1. Ge(001)/TiGe2(010) heterointerface with B atoms occupying Ge sites, 1.24 x 10^14 cm^-2: r²SCAN (remark: another sort of site lies lower; the contact is strongly strained; an idealized interface; this method failed its lab check) segregation energy (from the interior of Ge) -0.65 eV, segregation energy (from the interior of TiGe2) -1.62 eV, partition energy (inside TiGe2 less inside Ge) 0.97 eV
2. C15 LuIr2(111)/monoclinic NbAs2(10-1) interface: r2SCAN+rVV10 work of separation 2.87 J/m², shortest distance across 2.36 Å, contact potential -1.17 eV